DFT results

the 4H-SiC/amorphous Ta0.6Nd0.4O2.1 interface was studied in r2SCAN with hybrid band edges (remark: a learned potential made the glass; 4f levels left out), where its hole barrier equals 2.19 eV.